vdW-DF-C09 gives tetragonal Zn5STe4 in I4/mmm (remark: doubtful: it relaxed to a cell whose proportions differ from the given one's by over 8%) a calculated energy gap of 0.00 eV.
PBE0@PBE predicts that orthorhombic AlB5N6 in Amm2 (at 1 GPa) has a calculated energy gap of 5.40 eV.